First-principles data

Pt(c-C(CH2)CHCHCHCH)* → Pt* + c-C(CH2)CHCHCHCH* on Pt(111) by RPBE//rev-vdW-DF2 (remark: this method puts whole depositions too far uphill; an adsorbate's ring lies on the surface, and has nearly left its metal) -> ΔE_rxn (species adsorbed separately) 0.01 eV